Computed values

When an In atom (neighbours O at 2.07, 2.08 and 2.10 Å; H at 1.71 Å; nearest metal In at 3.15 Å; 1.71 Å from the defect) at an O vacancy holding one H (charge +1; as H on metal; the missing O was bonded to 4 In; nearest metals In at 1.9 Å, In at 2.3 Å, In at 2.3 Å, In at 2.4 Å and In at 3.8 Å) in amorphous InGaZnO_x (In/Ga/Zn molar ratio 5/1/6) is calculated with HSE06 on r2SCAN geometries (remark: such values missed their lab check, which had only other elements; a learned potential made the glass), the C_Q(¹¹⁵In) is -383 MHz and the quadrupolar asymmetry is 0.80.

We ran dielectric-dependent range-separated hybrid r2SCAN on the Mo adatom defect in free-standing monolayer MoTe2 (2H phase) (remark: the same atoms are lower as another defect; such values missed their lab check) and found that its (+1/0) charge transition level above the VBM is 0.93 eV, its donor ionization energy (+1/0) is 0.98 eV and its ε(+1/0) vs. vacuum is -4.47 eV.

We ran r2SCAN+rVV10 on CoCp(CO)2 adsorbed on bare α-Al2O3(0001) (coverage 0.73 per nm², intact) (remark: not checked against measurements) and found that its adsorption energy, defined as E(adsorbate/surface) − E(surface) − E(free adsorbate) is -1.69 eV.

When the gas-phase reaction SiH3(SiCl3) → SiH3 + SiCl3 is calculated with a collision-limit estimate on ωB97M(2)//PBE0-D3(BJ) (remark: not checked against measurements), the log₁₀ of the upper-bound high-pressure-limit rate coefficient in s⁻¹ at 200 °C is -17.5, the log₁₀ of the upper-bound high-pressure-limit rate coefficient in s⁻¹ at 300 °C is -11.3 and the log₁₀ of the upper-bound high-pressure-limit rate coefficient in s⁻¹ at 400 °C is -6.9.

When L10 TiIr (r2SCAN structure) is calculated with r²SCAN (remark: the lattice has imaginary phonons at 295 K in one or more functionals), the areal ballistic conductance for transport normal to the (001) plane is 1.19 ×10¹⁵ S/m², the areal ballistic conductance for transport normal to the (100) plane is 0.930 ×10¹⁵ S/m², the areal ballistic conductance for transport normal to the (110) plane is 0.947 ×10¹⁵ S/m², the areal ballistic conductance for transport normal to the (101) plane is 1.16 ×10¹⁵ S/m² and the areal ballistic conductance for transport normal to the (111) plane is 1.12 ×10¹⁵ S/m².

When an O atom (neighbours Zn at 1.93 Å (which has 4 O), In at 2.04 Å (4 O), In at 2.21 Å (5 O), In at 2.30 Å (5 O); 2.46 Å from the defect) at an O vacancy (charge +1; the missing O was bonded to 2 In and 1 Ga; nearest metals In at 1.7 Å, Ga at 2.0 Å, In at 2.3 Å, In at 3.0 Å and In at 3.4 Å) in amorphous InGaZnO_x (In/Ga/Zn molar ratio 3/1/1) is calculated with HSE06 on r2SCAN geometries (remark: not checked against measurements; a learned potential made the glass; it may ionize in a larger cell; this form is never the stable one in HSE06), the Fermi contact coupling A_iso of ¹⁷O is -83.0 MHz, the principal ¹⁷O hyperfine coupling constant of smallest magnitude is -63.0 MHz, the intermediate-magnitude principal component of the oxygen-17 hyperfine interaction is -64.0 MHz and the ¹⁷O HFC tensor principal value of greatest magnitude is -121 MHz.

When the gas-phase reaction Al(CH2CHCH2)(C2H5)2 → Al(CH2CHCH2) + CH3CH2CH2CH3 is calculated with optB88-vdW//PBE0-D3(BJ) (remark: not checked against measurements), the reaction enthalpy ΔrH at T = 298 K is 90.4 kJ mol⁻¹.

We ran optB88-vdW//rev-vdW-DF2 on the surface step Ir(CH2CHCH2)2* + H* → Ir(CH2CHCH2)* + CH3CHCH2* on the (211) face of iridium (remark: the same calculation in rev-vdW-DF2 missed its lab check) and found that its E_act vs. separately adsorbed reactants is 1.18 eV.

When the transition state of the gas-phase ligand exchange Ir(acac)(cod) + Si2H6 → IrH(cod) + CH3C(O)CHC(CH3)OSiH2SiH3 (singlet path, step 2 of 2; acac: acetylacetonate, cod: 1,5-cyclooctadiene) is calculated with ωB97X-D3(BJ), the distance between the Ir and O atoms whose bond is broken in the reaction is 2.18 Å, the Ir–O Mayer BO (bond cleaved in the reaction) is 0.41, the distance between the Si and H atoms whose bond is broken in the reaction is 2.78 Å, the Si–H Mayer BO (bond cleaved in the reaction) is 0.00, the r(Ir–H) for the bond made in the reaction is 1.62 Å and the Mayer bond order (MBO) of the Ir–H bond created during the reaction is 0.89.

We ran r²SCAN on a single water molecule incorporated molecularly or as two hydroxyl groups in amorphous indium gallium zinc oxide (In:Ga:Zn = 4:2:3) (charge 0, as two hydroxyls, with O bonded to Zn at 2.00 Å, In at 2.28 Å, In at 2.30 Å, and O bonded to Ga at 1.92 Å, In at 2.25 Å) (remark: a learned potential made the glass) and found that its highest defect-mode frequency in the harmonic, fixed-host approximation is 3708 cm-1 and its average net Bader charge on that O is -1.26 e.

When the reaction AlMe2(OiPr) → C5H12AlO* + H* (by C-H scission; AlMe2(OiPr) = isopropoxodimethylaluminium) on bare copper(111) (0.88 nm² cell, gas at 10 Pa) is calculated with transition-state theory on r2SCAN+rVV10 (remark: this method missed its lab check on sticking probabilities; assumes that the H is carried off), the log10(r_net / s⁻¹) per site at 150 °C, competing reactions neglected is 4.3, the log10(r_net / s⁻¹) per site at 250 °C, competing reactions neglected is 4.3, the log10(r_net / s⁻¹) per site at 350 °C, competing reactions neglected is 4.3 and the log10(r_net / s⁻¹) per site at 450 °C, competing reactions neglected is 4.1.

When Si on Ga's site next to interstitial O in InGaZnO4 (P2/m) (Ga and Zn ordered in rows, charge +1, C1 but nearly Cs symmetry, atom: the defect's Si, with 5 O as neighbours) is calculated with r²SCAN, the on-site force constant along the stiffest axis (all other atoms fixed) is 37.1 eV/Å², the middle eigenvalue of the on-site force-constant matrix with all other atoms held fixed is 36.7 eV/Å² and the smallest eigenvalue of the on-site force-constant matrix with all other atoms held fixed is 27.1 eV/Å².

We ran HSE06 on vanadium incorporated on the Si sublattice in 4H-SiC (4H polytype, quasi-cubic (k) Si site, charge -1, 2 unpaired electrons) (remark: from a small supercell, whose images affect the defect strongly) and found that its d_V–C (3 nearest C) is 2.00 Å, its k_stretch(V–C) for the 3 nearest C atoms is 10.7 eV/Å², its d(V–C) for the 4th nearest C atom is 2.05 Å and its spring constant along the line from vanadium to the 4th closest carbon atom is 8.7 eV/Å².

We ran GGA-PBEsol on AlN (wurtzite), Ca content 16.7% and Si content 16.7% of cation sites ((0001) film at -3% biaxial strain, one quasi-random Al32Ca8Si8N48 cell) (remark: the same calculation in r2SCAN+rVV10 missed its lab check) and found that its optical dielectric constant normal to the c-axis is 4.86 and its electronic contribution-only relative permittivity ε∞,33, 3 ∥ c is 5.09.

We ran detailed balance with unit sticking on optB88-vdW//rev-vdW-DF2 on the SiH3Br adsorbate on Mo(111) (remark: the same calculation in rev-vdW-DF2 missed its lab check on binding energies) and found that its log₁₀ of the desorption rate coefficient in s⁻¹ at 200 °C is -5.4, its log₁₀ of the desorption rate coefficient in s⁻¹ at 300 °C is -1.7 and its log₁₀ of the desorption rate coefficient in s⁻¹ at 400 °C is 0.8.

We ran PBEsol + Landauer transport on Cl substituting for Ru at the Σ3 (112)[1-10] symmetric tilt grain boundary in CsCl-type RuAl (2.29 solute atoms per nm²) (remark: the same calculation in r2SCAN missed its lab check on pure metals' clean boundaries; may not be converged) and found that its excess specific resistance relative to the clean boundary is 0.692 fΩ m², its specific resistance is 1.31 fΩ m², its mean electron reflection probability is 64.2 % and its Landauer conductance divided by cross-sectional area is 0.4889 ×10¹⁵ S/m².

When the reaction aniline → C6H6N* + H* (by C-H scission, on the surface's metal atoms) on clean TiN(100) (1.16 nm² cell) is calculated with optB88-vdW//r2SCAN+rVV10 (remark: r2SCAN+rVV10 missed its lab check on barriers), the activation barrier relative to the adsorbed state is 1.58 eV and the saddle-point energy relative to the isolated reactants is 0.26 eV.

When SrMg (Pm-3m) (r2SCAN structure) is calculated with r²SCAN, the areal ballistic conductance for transport normal to the (001) plane is 0.470 ×10¹⁵ S/m², the areal ballistic conductance for transport normal to the (110) plane is 0.536 ×10¹⁵ S/m² and the areal ballistic conductance for transport normal to the (111) plane is 0.567 ×10¹⁵ S/m².

When the product complex of the gas-phase ligand exchange AlCl3 + Al(CH3)3 → Al(CH3)Cl2 + Al(CH3)2Cl (singlet) is calculated with ωB97X-D3(BJ), the distance between the Al and Cl atoms whose bond is broken in the reaction is 2.27 Å, the Al–Cl Mayer BO (bond cleaved in the reaction) is 0.69, the distance between the Al and C atoms whose bond is broken in the reaction is 4.35 Å, the Al–C Mayer BO (bond cleaved in the reaction) is 0.00, the r(Al–C) for the bond made in the reaction is 1.93 Å and the Mayer bond order (MBO) of the Al–C bond created during the reaction is 1.15.

When the gas-phase dissociative electron attachment e⁻ + RhMeCl → RhCl + CH3⁻ is calculated with B2GP-PLYP-D3(BJ)//ωB97X-D3(BJ) (remark: not checked against measurements), the thermochemical threshold Eth(0 K) is 2.19 eV.

We ran HSE06 on r2SCAN geometries on an H atom (of a hydroxyl; nearest O at 0.987 and 1.69 Å; its O has In at 2.12 Å (which has 6 O), In at 2.27 Å (4 O), In at 2.48 Å (6 O)) at interstitial H (charge -1; as a hydroxyl; nearest metals In at 2.3 Å, Zn at 2.4 Å, In at 2.5 Å, Zn at 2.5 Å and In at 2.7 Å) in amorphous InGaZnO_x (In/Ga/Zn molar ratio 4/1/1) (remark: such values missed their lab check, which had only other elements; a learned potential made the glass; it may ionize in a larger cell; metals trap two of the electrons, and in HSE06 such forms are almost never as stable as charge +1) and found that its electric quadrupole coupling constant C_Q of the ²H nucleus is 0.222 MHz and its quadrupolar asymmetry is 0.08.

When tetragonal WSi2(110)/TiN(111) CSL heterointerface (Ti-terminated TiN) with interstitial N (one solute atom per 0.71 nm², matched at 4:9 surface cells, rotated by 0.2°, TiN strained by 1.2% and 0.4%) is calculated with GGA-PBEsol (remark: the same calculation in r2SCAN missed its lab check; an idealized interface, with no sites tried inside the TiN; the conductor would break within itself first), the change in Griffith work of interfacial separation per solute atom (Rice-Wang, negative if embrittling), solute on the WSi2 fracture surface is -0.59 eV.

When AlMe3 adsorbed on bare anatase TiO2(001) (coverage 0.78 per nm², intact) is calculated with r2SCAN+rVV10 (remark: not checked against measurements; the real surface's reconstruction is left out; at best metastable, as a reacted form is lower in r2SCAN+rVV10; a bond of the surface opens), the binding energy relative to ½ Al2Me6(g) (negative = more stable than the free dimer) is -1.92 eV.

When a Ga atom (neighbours O at 1.79, 1.84, 1.87 and 1.87 Å; nearest metal Ga at 2.75 Å; 2.57 Å from the defect) at interstitial H (charge 0; as unbonded H; nearest metals Ga at 2.6 Å, Ga at 2.9 Å, Ga at 2.9 Å, Ga at 2.9 Å and Ga at 3.0 Å) in Ga2O3 (amorphous) is calculated with LAK on r2SCAN geometries (remark: a learned potential made the glass; the structure isn't a minimum in HSE06; this form is never the stable one in HSE06), the Ns↑ − Ns↓ in the atom's PAW sphere is -0.002 electrons, the np↑ − np↓ within the atomic PAW sphere is -0.003 electrons and the local d spin magnetization in the PAW sphere is 0.002 electrons.